Simulation summary

Crystal & Symmetry & Theory & Result \\
\hline
Co$_{2}$Ac$_{3}$LiO$_{9}$ & P-3m1 & HSE06 hybrid DFT & calculated E$_{g}$ 2.26 eV \\
NdCoSi3 & I4mm & r2SCAN meta-GGA & G 76.6 GPa; Young's modulus 191 GPa; ν 0.25; crystallographic density D$_{x}$ 5.88 g/cm^3; bulk modulus under hydrostatic loading 126 GPa; universal elastic anisotropy (A$_{U}$) 0.01 \\
Au$_{2}$La$_{3}$ & P4/mbm & r2SCAN meta-GGA & interband part of Im ε(ω) at a photon energy of 3 eV 3.8; interband part of Im ε(ω) at a photon energy of 5 eV 6.8 \\
AuGe$_{5}$Te$_{4}$ & Cm & r²SCAN+rVV10 & closest Au–Ge contact distance 2.58 Å; closest Ge–Te contact distance 2.76 Å \\
LaBiO2S & P21/m & r²SCAN shifted to the HSE06 gap & direct absorption onset at α = 1 μm⁻¹ 3.76 eV; calculated onset–gap separation (E$_{onset}$ − E$_{gap}$) 0.36 eV; direct absorption onset at α = 10 μm⁻¹ 4.14 eV; 589 nm absorption coefficient due to k-conserving transitions 0.00 per μm; ideal PCE at 0.5 μm absorber thickness (direct transitions only) 0.4 % \\
Au$_{10}$Pd$_{2}$Sr & Fmmm & r2SCAN meta-GGA & interband part of Im ε(ω) at a photon energy of 0.5 eV 48; interband part of Im ε(ω) at a photon energy of 0.75 eV 38; interband part of Im ε(ω) at a photon energy of 1 eV 44; interband part of Im ε(ω) at a photon energy of 1.25 eV 25; interband part of Im ε(ω) at a photon energy of 1.5 eV 18; interband part of Im ε(ω) at a photon energy of 2 eV 14 \\
Ti2Cr2C3 & C2/m & r2SCAN meta-GGA & volume 10.5 A^3/atom \\
Pd$_{3}$Rh & I4/mmm & r2SCAN meta-GGA & minimum Pd–Pd interatomic distance 2.74 Å; closest Rh–Pd contact distance 2.74 Å \\
BiMnO$_{5}$P & P2$_{1}$/c & HSE06 hybrid DFT & magnitude of the largest Mn magnetic moment within atomic spheres 4.22 μB \\
CrFe$_{2}$Si & Fm-3m & r2SCAN meta-GGA & C$_{11}$ 448 GPa; C$_{12}$ 163 GPa; C$_{44}$ 186 GPa \\
CoMnB & Pnma & r2SCAN meta-GGA & closest Co–B contact distance 2.05 Å; closest Mn–B contact distance 2.27 Å \\
SnAu$_{4}$Cu$_{4}$ & I4/m & r2SCAN meta-GGA & interband part of Im ε(ω) at a photon energy of 3 eV 9.3; interband part of Im ε(ω) at a photon energy of 5 eV 5.0 \\